DFT results

amorphous Si21Se79 was studied in r2SCAN+rVV10 (remark: a learned potential made the glass; this method failed its lab check; its conductivities tend to be low), where its κAF at 300 K equals 0.136 W/m-K and its thermal diffusivity D at T = 300 K equals 0.111 mm²/s.

amorphous 56.8HfO2-23.5Al2O3-19.8SiO2 (mol%) was studied in r2SCAN+rVV10 (remark: a learned potential made the glass; this method failed its lab check; its conductivities tend to be low), where its κAF at 300 K equals 0.829 W/m-K and its thermal diffusivity D at T = 300 K equals 0.342 mm²/s.

Within r2SCAN+rVV10, amorphous Ge16Se84 (remark: a learned potential made the glass; this method failed its lab check; its conductivities tend to be low) is found to have a κAF at 300 K of 0.130 W/m-K and a thermal diffusivity D at T = 300 K of 0.102 mm²/s.

Within r2SCAN+rVV10, amorphous Ge29Si13Te42Se16 (remark: a learned potential made the glass; this method failed its lab check; its conductivities tend to be low) is found to have a κAF at 300 K of 0.138 W/m-K and a thermal diffusivity D at T = 300 K of 0.112 mm²/s.

Within r2SCAN+rVV10, amorphous 70.1SiO2-19.5K2O-10.4Na2O (mol%) (remark: a learned potential made the glass; the cells have voids; this method failed its lab check; its conductivities tend to be low) is found to have a κAF at 300 K of 0.597 W/m-K and a thermal diffusivity D at T = 300 K of 0.327 mm²/s.

amorphous Si62N38 at 2.305 g/cm³ was studied in r2SCAN+rVV10 (remark: a learned potential made the glass; this method failed its lab check; its conductivities tend to be low), where its κAF at 300 K equals 0.817 W/m-K and its thermal diffusivity D at T = 300 K equals 0.491 mm²/s.

Within r2SCAN+rVV10, amorphous 78Al2O3·22La2O3 (remark: a learned potential made the glass; this method failed its lab check; its conductivities tend to be low) is found to have a κAF at 300 K of 1.02 W/m-K and a thermal diffusivity D at T = 300 K of 0.448 mm²/s.

Within r2SCAN+rVV10, amorphous 76La2O3·24Sc2O3 (remark: a learned potential made the glass; this method failed its lab check; its conductivities tend to be low) is found to have a κAF at 300 K of 0.784 W/m-K and a thermal diffusivity D at T = 300 K of 0.358 mm²/s.

Within r2SCAN+rVV10, amorphous As32Ge10S58 (remark: a learned potential made the glass; this method failed its lab check; its conductivities tend to be low) is found to have a κAF at 300 K of 0.188 W/m-K and a thermal diffusivity D at T = 300 K of 0.137 mm²/s.

amorphous Ge33As30Sb6Te31 was studied in r2SCAN+rVV10 (remark: a learned potential made the glass; this method failed its lab check; its conductivities tend to be low), where its κAF at 300 K equals 0.175 W/m-K and its thermal diffusivity D at T = 300 K equals 0.126 mm²/s.

amorphous As43Ge27Te30 was studied in r2SCAN+rVV10 (remark: a learned potential made the glass; this method failed its lab check; its conductivities tend to be low), where its κAF at 300 K equals 0.157 W/m-K and its thermal diffusivity D at T = 300 K equals 0.114 mm²/s.

Within r2SCAN+rVV10, amorphous In11Sn7Se52Te30 (remark: a learned potential made the glass; this method failed its lab check; its conductivities tend to be low) is found to have a κAF at 300 K of 0.151 W/m-K and a thermal diffusivity D at T = 300 K of 0.118 mm²/s.

amorphous 57Ta2O5-43Bi2O3 (mol%) was studied in r2SCAN+rVV10 (remark: a learned potential made the glass; this method failed its lab check; its conductivities tend to be low), where its κAF at 300 K equals 0.612 W/m-K and its thermal diffusivity D at T = 300 K equals 0.282 mm²/s.

amorphous Si0.4Al0.31Hf0.29O0.738N0.738 was studied in r2SCAN+rVV10 (remark: a learned potential made the glass; this method failed its lab check; its conductivities tend to be low), where its κAF at 300 K equals 0.848 W/m-K and its thermal diffusivity D at T = 300 K equals 0.382 mm²/s.

amorphous 49.3Y2O3-26.9ZrO2-13.4SiO2-10.4HfO2 (mol%) was studied in r2SCAN+rVV10 (remark: a learned potential made the glass; this method failed its lab check; its conductivities tend to be low), where its κAF at 300 K equals 0.865 W/m-K and its thermal diffusivity D at T = 300 K equals 0.371 mm²/s.

Within r2SCAN+rVV10, amorphous Si92H8 (density 2.391 g/cm³) (remark: a learned potential made the glass; this method failed its lab check; its conductivities tend to be low) is found to have a κAF at 300 K of 0.722 W/m-K and a thermal diffusivity D at T = 300 K of 0.410 mm²/s.